[PET-OMat-S (machine-learned potential)] MoPtNi2 (space group Pnma), Al-on-Pt substitution, substitution level 1/8: substitutional energy = 0.20 eV